Simulation summary

crystal & space group & functional & result \\
\hline
rhombohedral Ga1 In4 Sb5 & R3m & DFT-r2SCAN & wavenumber of the lowest-lying optical phonon at the Brillouin zone centre (negative if imaginary) 26.78 1/cm; mean phonon thermal conductivity κ$_{ph}$ at a temperature of 300 K 11.44 W/(m·K); phonon thermal conductivity κ$_{ph}$ in the plane normal to c at 300 K 12.01 W/(m·K); average lattice thermal conductivity of the isotopically pure crystal at 300 K 11.52 W/(m·K) \\
tetragonal Ga3 Mg1 Sr1 & I$\bar{4}$m2 & DFT-HSE06 & wavenumber of the lowest-lying optical phonon at the Brillouin zone centre (negative if imaginary) 90.12 1/cm \\
trigonal S1 Se2 Zn3 & P31m & DFT-r2SCAN & wavenumber of the lowest-lying optical phonon at the Brillouin zone centre (negative if imaginary) 59.57 1/cm; mean phonon thermal conductivity κ$_{ph}$ at a temperature of 300 K 14.48 W/(m·K); phonon thermal conductivity κ$_{ph}$ in the plane normal to c at 300 K 14.70 W/(m·K); c-axis lattice thermal conductivity at 300 K 14.04 W/(m·K); average lattice thermal conductivity of the isotopically pure crystal at 300 K 15.09 W/(m·K) \\
La3Pb2Ga & P-3m1 & PET-MAD-S 1.6 (machine-learned potential) & wavenumber of the lowest-lying optical phonon at the Brillouin zone centre (negative if imaginary) -32.06 1/cm \\